Si(001)-(2×1) slab with the remaining surface sites passivated by hydrogen, band of the antisymmetric Si-H stretch of SiH3 bonded to Si (2 modes per cell) at the reacting site after the step Si2H6(g) → Si2H5* + H* (at the two atoms of one dimer (bare Si and bare Ge)), in-plane cell area of 2.4 nm² | DFT-PBEsol (remark: not checked against measurements; the product may have lower forms) | IR band intensity per simulation cell (electric field along the surface normal) 55 km/mol